DFT results

Q: What does DFT (r2SCAN) give for B₇C₆N₇ (space group R3m, no. 160)?
A: The net spin moment is 0.00 μ_B/atom.

Q: What does DFT (r2SCAN) give for AlTiTaN4 (space group C2/m)?
A: The net spin moment is 0.00 μ_B/atom.

Task: estimate the DFT (r2SCAN) result for CoNiIr₂ (space group I4̄m2, no. 119).
Answer: net spin moment 0.00 μ_B/atom

Q: What does DFT (r2SCAN) give for Cu₂RuO₆ (space group P321, no. 150)?
A: The net spin moment is 0.06 μ_B/atom.

Task: estimate the r²SCAN+rVV10 result for Si2Se3 (space group C2).
Answer: net spin moment 0.00 μ_B/atom

Task: estimate the DFT (r2SCAN) result for Fe₂PdAg (space group P4/mmm, no. 123) (remark: the magnetic order is undecided).
Answer: net spin moment 0.34 μ_B/atom

Task: estimate the r²SCAN+rVV10 result for MnTiTe₂ (space group Pnnm, no. 58).
Answer: net spin moment 0.00 μ_B/atom

Task: estimate the DFT (r2SCAN) result for SrMo2O7 (space group Pa-3).
Answer: net spin moment 0.00 μ_B/atom

Task: estimate the DFT (r2SCAN) result for Co₂Pd₂GaAs (space group Amm2, no. 38).
Answer: net spin moment 0.00 μ_B/atom

Q: What does r²SCAN+rVV10 give for GaCrMoTe₄ (space group C2/m, no. 12) (remark: the magnetic order is undecided)?
A: The net spin moment is 0.00 μ_B/atom.

Task: estimate the r²SCAN+rVV10 result for YAu₃S₃ (space group C2/c, no. 15).
Answer: net spin moment 0.00 μ_B/atom

Task: estimate the DFT (r2SCAN) result for La₂CuSiN₄ (space group P1, no. 1).
Answer: net spin moment 0.01 μ_B/atom

Task: estimate the DFT (r2SCAN) result for Sc₂W₃N₆ (space group P6₃/mcm, no. 193).
Answer: net spin moment 0.00 μ_B/atom

Task: estimate the DFT (r2SCAN) result for Ti₂NbAl₂ (space group Imm2, no. 44) (remark: the magnetic order is undecided).
Answer: net spin moment 0.11 μ_B/atom

Q: What does r²SCAN+U give for Ni₄CoGeO₈ (space group F4̄3m, no. 216)?
A: The net spin moment is 0.21 μ_B/atom.

Q: What does DFT (r2SCAN) give for ErFe3N4 (space group Pnma) (remark: 4f moments left out)?
A: The net spin moment is 0.00 μ_B/atom.

Task: estimate the DFT (r2SCAN) result for InTiN₂ (space group R3m, no. 160).
Answer: net spin moment 0.00 μ_B/atom

Task: estimate the DFT (r2SCAN) result for Tl₄SiO₄ (space group P2₁3, no. 198).
Answer: net spin moment 0.00 μ_B/atom

Q: What does DFT (r2SCAN) give for Be2AlPN4 (space group I-4)?
A: The net spin moment is 0.00 μ_B/atom.

Q: What does r²SCAN+U give for Ca₄TiO₅ (space group R3̄, no. 148)?
A: The net spin moment is 0.00 μ_B/atom.

Q: What does r²SCAN+rVV10 give for Rb7TlGe7SiTe12 (space group R3)?
A: The net spin moment is 0.00 μ_B/atom.

Q: What does r²SCAN+rVV10 give for InSnSiSb (space group Pc)?
A: The net spin moment is 0.00 μ_B/atom.

Q: What does DFT (r2SCAN) give for YGeO₃ (space group P1̄, no. 2)?
A: The net spin moment is 0.00 μ_B/atom.

Task: estimate the DFT (r2SCAN) result for LuCuZnAs₂ (space group P3m1, no. 156).
Answer: net spin moment 0.00 μ_B/atom